Calculated properties

[r²SCAN] monoclinic Y4Mg3Cu2 (#12): absorption of a small sphere in water (400 to 700 nm) = 22 μm²/μm³, absorption of a small sphere in water (700 to 1350 nm) = 5.7 μm²/μm³
[r²SCAN] trigonal Li3MgHg2 (#164): absorption of a small sphere in water (400 to 700 nm) = 14 μm²/μm³, absorption of a small sphere in water (700 to 1350 nm) = 3.1 μm²/μm³
[r²SCAN+rVV10] orthorhombic NaPbBi (#36): absorption of a small sphere in water (400 to 700 nm) = 11 μm²/μm³, absorption of a small sphere in water (700 to 1350 nm) = 2.6 μm²/μm³
[r²SCAN] tetragonal LaNi4As3 (#123): absorption of a small sphere in water (400 to 700 nm) = 23 μm²/μm³, absorption of a small sphere in water (700 to 1350 nm) = 6.9 μm²/μm³
[r²SCAN] hexagonal V6Ge2P (#189): absorption of a small sphere in water (400 to 700 nm) = 12 μm²/μm³, absorption of a small sphere in water (700 to 1350 nm) = 3.1 μm²/μm³
[r²SCAN] tetragonal FeRuSi2 (#123): absorption of a small sphere in water (400 to 700 nm) = 11 μm²/μm³, absorption of a small sphere in water (700 to 1350 nm) = 8.2 μm²/μm³
[r²SCAN] monoclinic Ca2Ir (#12): absorption of a small sphere in water (400 to 700 nm) = 20 μm²/μm³, absorption of a small sphere in water (700 to 1350 nm) = 6.8 μm²/μm³
[r²SCAN] L21 Ni2MnGa: absorption of a small sphere in water (400 to 700 nm) = 20 μm²/μm³, absorption of a small sphere in water (700 to 1350 nm) = 9.5 μm²/μm³